* MoSi2 (I4/mmm), H migration by the interstitial mechanism, at the highest saddle for diffusion within the (001) plane, H next to 2 Si and 1 Mo: DFT (r2SCAN) lower H vibrational frequency ħω normal to the jump path in a rigid host lattice 199 meV, energy ħω of the higher of the two H modes transverse to the diffusion path (frozen lattice) 225 meV